Simulation summary

## the reaction CHCHCHCO* → CHCHCH* + CO* on Rh(211)
harmonic transition-state theory on rev-vdW-DF2 results
remark: this method missed its lab check on barriers
log10 k_fwd (s⁻¹) at 200 °C: 8.3
log10 k_fwd (s⁻¹) at 300 °C: 9.3
log10 k_fwd (s⁻¹) at 400 °C: 10.0
log10(k_rev/s⁻¹) at 300 °C, per site at unit coverages: 0.9

## decomposition of surface-bound MoOCl4 to surface-bound MoOCl3 and Cl on Mo(110) already carrying 5.3 Cl adatoms per nm², simulation cell of 1.12 nm² in the surface plane
harmonic transition-state theory on rev-vdW-DF2 results
remark: this method missed its lab check on clean surfaces' barriers; the layer rearranges into a higher form than its reference, and a lower one may exist; it may split as it lands
log10 k_fwd (s⁻¹) at 200 °C: 9.3
log10 k_fwd (s⁻¹) at 300 °C: 9.9
log10 k_fwd (s⁻¹) at 400 °C: 10.4
log10(k_rev/s⁻¹) at 300 °C, per site at unit coverages: 5.0

## surface reaction CHOH_ads → CH_ads + OH_ads over Ru(0001)
harmonic transition-state theory on r²SCAN+rVV10//rev-vdW-DF2 results
remark: the same calculation in rev-vdW-DF2 missed its lab check on barriers
log10 k_fwd (s⁻¹) at 200 °C: 9.8
log10 k_fwd (s⁻¹) at 300 °C: 10.5
log10 k_fwd (s⁻¹) at 400 °C: 11.0
log10(k_rev/s⁻¹) at 300 °C, per site at unit coverages: -2.5

## the reaction Ir(Me-amd)(CO)2* + O* → Ir(CH3NC(CH3)NCH2)(CO)2* + OH* on Ir(111), Me-amd: N,N'-dimethylacetamidinate
harmonic transition-state theory on RPBE//rev-vdW-DF2 results
200 °C forward rate constant per site at unit coverages, log10(k/s⁻¹): -2.5
300 °C forward rate constant per site at unit coverages, log10(k/s⁻¹): 0.0
400 °C forward rate constant per site at unit coverages, log10(k/s⁻¹): 1.8
log10(k_rev/s⁻¹) at 300 °C, per site at unit coverages: 7.5